[PBE0] Zn2GeO4 in Cmmm, orthorhombic: calculated band gap = 3.7 eV; vs experiment: Zn2GeO4 (willemite, R-3): band gap 4.6 eV
[vdW-DF3-opt2] Y2PtPd in Fm-3m, cubic (remark: without LO-TO splitting): highest-frequency Γ mode without LO–TO splitting = 177 cm^-1
[GGA-PBEsol] KCuS in Cmcm, orthorhombic: heat of formation = -0.7 eV atom⁻¹
[GGA-PBEsol] K2NaAuF6 in Fm-3m, cubic: volume = 16 Å³ per atom